Simulation summary

Q: What does r²SCAN+rVV10 give for the NbOI2-type NbOBr2 monolayer (at -1% biaxial strain, uniform polarization reversal at fixed lattice, s is the path length over all atoms) (remark: not checked against measurements)?
A: The polar displacement of the metals along the metal-oxygen chain axis at s = 0.09 Å is 0.02 Å, the polar displacement of the metals along the metal-oxygen chain axis at s = 0.15 Å is -0.02 Å, the polar displacement of the metals along the metal-oxygen chain axis at s = 0.24 Å is -0.07 Å, the polar displacement of the metals along the metal-oxygen chain axis at s = 0.3 Å is -0.04 Å and the polar displacement of the metals along the metal-oxygen chain axis at s = 0.37 Å is 0.00 Å.